We ran RPBE on B grain-boundary diffusion in fcc Ir along the Σ5 (210)[001] symmetric tilt boundary (remark: the same calculation in r2SCAN missed its lab check) and found that its energy of B in the substitutional position above its ground-state configuration there is 1.15 eV and its energy of the B interstitial relative to the lowest-energy B configuration there is 0.00 eV.
We ran PBEsol on rescaled r2SCAN geometries on a single N atom inserted into amorphous Mo$_{2}$C (one cell, deepest site, nearby atoms: Mo (1.98, 2.00, 2.10, 2.11, 2.20 Å), ZPE omitted) (remark: not checked against measurements; a learned potential made the glass) and found that its dissolution energy per atom from gaseous N$_{2}$ at the most stable site is -1.40 eV.